Va<sub>Cu</sub><sup>0</sup> in V<sub>6</sub>RhCu [No. 200] (32-atom cell, from the pure elements) was studied in r²SCAN, where its defect formation energy equals 3.02 eV. Within PBEsol, Cu<sub>Mo</sub><sup>0</sup> (next to 9 Al and 3 Cu) in Mo<sub>2</sub>CuAl<sub>9</sub> [No. 149] (36-atom cell, from the pure elements) is found to have a defect formation energy of 0.05 eV.